DFT results

Crystal, Method, Internal I-H bond length of the adsorbate [Å]
HI adsorbate on γ-phase TiAl(110) with Al termination, rev-vdW-DF2, 1.66